| Crystal | Space group | System | Theory | Result |
|---|---|---|---|---|
| YZn3 | Fm-3m, no. 225 | under an applied pressure of 3 GPa | rSCAN | calculated energy gap 0.00 eV |
| FeTl2F8 | P21/c, no. 14 | - | PBE+U | E_form -2.24 eV per atom |
| LiTi2Cr6O13 | R-3, no. 148 | - | PBE+U | unit cell dimension a 7.859 Å; unit cell dimension c 14.01 Å |
| germanium monosulfide | - | two-dimensional crystal, -0.5% in-plane biaxial strain | GGA-PBE | electron affinity (EA) 3.35 eV |